Computed values

Crystal	Space group	Case	Method	Remark	Result
ScPdSb	F-43m	on the lattice of ScNiSb	GGA-PBEsol	-	calculated E_g (direct) 1.493 eV
TaPt2Te6	C2/m	-	r2SCAN+rVV10	doubtful: it includes the strain energy of another functional's geometry	ΔE_f -0.32 eV per atom
RbMn3NbO9	Pmn2_1	-	PBE+U	-	V/N 12.9 Å³/atom
AgGaSSe	-	2D sheet	PW91	-	calculated energy band gap 0.00 eV
Ge2SiN4	Cc	at 8 GPa	PBE+D3(BJ)	-	electron band mass 0.33 m_0
cubic CaTiO3	Pm-3m	+1% biaxial strain in the (001) plane	PET-OMat-S (machine-learned potential)	-	strain energy E_s 2.588 meV atom⁻¹; average in-plane stress (tensile positive) 3.456 GPa
ordered PbS0.25Se0.25Te0.5	C2/m	-	GGA-PBE	doubtful	m_h* (harmonic average over directions) 0.136 m_0
MnCoSb2As2	Pm	at 16 GPa	DFT-LDA	-	V/N 15.6 Å³/atom